{"formula": "bare Ru(0001) vs. bare amorphous Al2O3", "case": "initial uptake of (1-ethyl-1,4-cyclohexadiene)(ethylbenzene)ruthenium with no inhibitor, precursor supplied at 10 Pa", "xc": "transition-state theory on optB88-vdW//r2SCAN+rVV10 (no better than guessing on published processes)", "remark": "r2SCAN+rVV10 missed its lab check on sticking probabilities; first steps on ideal surfaces, not a film's selectivity; one patch of a glass that a learned potential made; the limits are for a further step that takes 1 s or no time; this approach missed its lab check on selectivity; uptake on Ru(0001) may be too high; uptake on bare Al2O3 is rough", "lower limit of log10 of the uptake rate on ruthenium (0001) over that on bare Al2O3 at 250 °C": 0.0, "lower limit of log10 of the uptake rate on ruthenium (0001) over that on bare Al2O3 at 350 °C": 0.0, "upper limit of log10 of the uptake rate on Ru(0001) over that on bare Al2O3 at 250 °C": 1.9, "upper limit of log10 of the uptake rate on Ru(0001) over that on bare Al2O3 at 350 °C": 2.0}